Task: estimate the HSE06-D3(BJ)//r2SCAN+rVV10 result for the ligand transfer O* + BBr3 → O-BBr2* + Br*, which hands Br to a top Si atom (originally bonded to 4 O) on amorphous SiO2 with 1.4 free OH per nm² (1.45 nm² cell) (remark: not checked against measurements; one patch of a glass that a learned potential made; the site is in a strained three-membered ring; the surface is metastable, as it has a lower form).
Answer: ΔE‡ relative to the adsorbed state 0.29 eV, E_TS relative to the separated reactants -0.29 eV, energy barrier for the back reaction 1.80 eV and maximum energy climb along the reaction path, from any state to a later one 0.29 eV

Q: What does r2SCAN+rVV10 give for the etch step (*Si)(*SiH)2SiF + F(g) → (*SiH)2SiF2 + *Si• (F• breaking the Si-Si back bond) on Si(110), with one H on each top Si atom (1.25 nm² cell) (remark: this method missed its lab check on barriers; for an etchant aimed at that atom, though a free one may go elsewhere; no saddle was found; semilocal DFT tends to lower or remove radicals' barriers)?
A: The E_a from the start of the path is 0.00 eV.